O vacancy with 2 of its neighboring O swapped for 2 N, near the a-Al₂O₃/a-InGaZn₄O₇ interface, 0.1 Å into the amorphous Al2O3 from interface 1 | TASK (remark: one site in one model; the glass itself may hold the carrier; involves a charge at which two N have bonded as N2 or its anion; the defect moves or rebonds away from this site; includes a wider rearrangement of the stack; the same calculation in HSE06 missed its lab check) | transition level above valence band of amorphous InGaZn4O7 (+6/+5): 0.29 eV | transition level above valence band of amorphous InGaZn4O7 (+5/+4): 0.74 eV | transition level above valence band of amorphous InGaZn4O7 (+5/+3): 0.67 eV